DFT (r2SCAN) gives Pd2Al3 (P-3m1) (D513 structure, in shear on (0001) along [-12-10], other stresses relaxed) (remark: the indices depend on the axes' setting, which may be turned 180° about c from the usual one) an interatomic distance of the Al-Al neighbours stretched most by the load at 17.5% strain in shear of 3.350 Å, an interatomic distance of the Al-Al neighbours stretched most by the load at 18.4% strain in shear of 3.416 Å, an interatomic distance of the Al-Al neighbours stretched most by the load at 18.8% strain in shear of 3.453 Å, an interatomic distance of the Al-Al neighbours stretched most by the load at 19.2% strain in shear of 3.511 Å and an interatomic distance of the Al-Al neighbours stretched most by the load at 21% strain in shear of 4.044 Å. LAK on r²SCAN geometries predicts that a Zn atom (bonded to 4 O; 3.72 Å from the defect) at an O vacancy (charge +2; the missing O was bonded to 4 In; nearest metals In at 1.7 Å, In at 2.5 Å, In at 2.7 Å, In at 2.7 Å and Zn at 3.5 Å) in amorphous ternary oxide containing indium and zinc in a mole ratio of 1 to 1 (remark: such values missed their lab check; a learned potential made the glass; the structure isn't a minimum in HSE06) has a ⁶⁷Zn C_Q of -28.9 MHz. DFT (r2SCAN) gives an W atom dissolved interstitially in amorphous HfAl₂O₅ (charge 0, mean over cells' lowest sites) (remark: a learned potential made the glass) a QTAIM charge of W of 0.93 e and a total magnetic moment of 0.0 μB. binary-encounter-Bethe (BEB) theory on G0W0 levels//ωB97X-D3(BJ) gives gaseous Hf(NMe2)(OH) (name: (dimethylamido)(hydroxo)hafnium) (remark: not checked against measurements) a Maxwellian EII rate coefficient at kT_e = 2 eV of 2.5e-15 m³/s, a Maxwellian EII rate coefficient at kT_e = 3 eV of 1.1e-14 m³/s, a Maxwellian EII rate coefficient at kT_e = 5 eV of 4.1e-14 m³/s and a Maxwellian EII rate coefficient at kT_e = 10 eV of 1.5e-13 m³/s. HSE06 on r²SCAN geometries predicts that an O atom (bonded to 1 In, 1 Ga and 1 Zn; 2.83 Å from the defect) at an O vacancy holding one H (charge +1; as H on metal; the missing O was bonded to 2 In and 1 Ga; nearest metals Ga at 1.9 Å, In at 1.9 Å, In at 2.5 Å, Ga at 2.9 Å and Zn at 3.0 Å) in amorphous In-Ga-Zn-O (In:Ga:Zn = 2:3:1) (remark: such values missed their lab check; a learned potential made the glass) has a ¹⁷O quadrupolar coupling constant C_Q of 6.09 MHz. RPBE//r²SCAN+rVV10 predicts that the etch reaction MgO(s) + 2 HCl(g) + en(g) → MgCl2(en)(g) + H2O(g) (en = ethylenediamine) of crystalline MgO (Fm-3m) (remark: only r2SCAN+rVV10 has a lab check's verdict) has an overall reaction energy per atom removed of -1.18 eV. DFT (r2SCAN) predicts that an O atom (bonded to 4 Zn; 3.68 Å from the defect) at interstitial H (charge -1; as a hydroxyl; nearest metals Zn at 2.4 Å, Zn at 2.9 Å, In at 2.9 Å, Zn at 2.9 Å and In at 3.0 Å) in amorphous ternary oxide containing indium and zinc in a mole ratio of 1 to 3 (remark: such values missed their lab check; a learned potential made the glass; it may ionize in a larger cell; metals trap two of the electrons, and in HSE06 such forms are almost never as stable as charge +1; includes a lasting rearrangement of the glass) has a ¹⁷O quadrupolar coupling constant C_Q of 2.69 MHz and an electric field gradient asymmetry parameter of 0.68. PBEsol on HSE06 geometries gives a substitutional Au impurity next to a substitutional Bi impurity in diamond cubic silicon (#227) (charge +1, spin 3/2, about C3v symmetry, nucleus: Si with 4 Si at 2.34 to 2.36 Å, 3.91 Å from the atom with the most spin, mean of 6 alike) (remark: the ground state is unsure; not a gapped ground state in this method) a site spin magnetisation (Voronoi-cell integration) of 0.041 electrons. PBEsol ΔSCF on r²SCAN+rVV10 geometries gives an O atom (in CHO2; bonded to C, and to Ga of the surface; accepting an H bond from O) of reacted HCOOH (split into CHO2 (on Ga) and H (on O)) on hydroxylated β-Ga2O3(010), with 5.8 terminal OH and 5.8 bridging OH per nm² (coverage 0.73 per nm²) (remark: not checked against measurements; other products may be lower) an O 1s BE shift (reference: O attached to C in HCOOH vapor) of -1.75 eV. TASK gives substitutional magnesium (Mg_Ga) near the interface in an amorphous HfO₂-on-InGaZnO₄ stack, both layers amorphous (3.1 Å into the amorphous InGaZnO4 from interface 1) (remark: one site in one model; a metastable level in HSE06; the glass itself may hold the carrier; involves a charge at which the stack's own anions bond to each other; the same calculation in HSE06 missed its lab check) a Fermi level above the amorphous InGaZnO₄ VBM at which charge states +1 and 0 have equal formation energy of 0.57 eV. DFT (r2SCAN) predicts that a free-standing [100] nanowire (d = 1.15 nm) of zirconium trialuminide (#139) (D023 structure, 24 atoms per repeat, as Al18Zr6, 300 K, current along the wire, by projection on atomic spheres) (remark: magnetic here, unlike the bulk, perhaps spuriously; functionals differ widely on its moments; another spin state competes) has a fraction of the ballistic conductance carried by undercoordinated atoms of 76.0 %. DFT (r2SCAN) gives an O atom (bonded to 4 In; 3.53 Å from the defect) at interstitial H (charge +1; as a hydroxyl; nearest metals In at 2.5 Å, Ga at 2.6 Å, In at 2.7 Å, In at 2.7 Å and In at 2.7 Å) in amorphous In-Ga-Zn-O (In:Ga:Zn = 3:1:1) (remark: such values missed their lab check; a learned potential made the glass) a ¹⁷O quadrupolar coupling constant C_Q of -2.88 MHz and an electric field gradient asymmetry parameter of 0.81. r²SCAN-D4//ωB97X-D3(BJ) gives the gas-phase ion-pair formation e⁻ + Ge(NMe2)2 → Ge(NMe2)⁻ + NMe2⁺ (rearranged) + e⁻ (remark: not checked against measurements; a ground state's spin is unsure) a thermodynamic threshold energy at 0 K of 8.23 eV. DD-r²SCAN predicts that a Rh-for-Ge substitution in rutile germanium dioxide (#136) (net spin 1 μB at charge 0 and 0 μB at charge -1) has a (0/−) CTL above the VBM of 2.41 eV and a (0/−) CTL below the CBM of 2.59 eV. RPBE gives Ti diffusion along the coincidence interface of Mo(110) with Si-terminated 3C-SiC(111) (matched at 6:5 surface cells, rotated by 19.5°, SiC strained by 2.3% and 0.2%) (remark: the same calculation in r2SCAN missed its lab check; an idealized interface) an energy change on segregation from the lowest-energy site in bulk Mo (negative if energetically favourable) of -0.15 eV. r²SCAN+rVV10 gives the reaction AsH3(g) → AsH2* + H* (dissociative adsorption) at two atoms of one trimer (bare As and bare As) on clean (111)B surface of InAs with 2×2 reconstruction (1.92 nm² cell) a ΔZPE‡ (transition state minus adsorbed state) of -0.07 eV, a ΔZPE of the transition state relative to the separated reactants of -0.04 eV and a ZPE(adsorbed state before reaction) − ZPE(separated reactants) of 0.04 eV.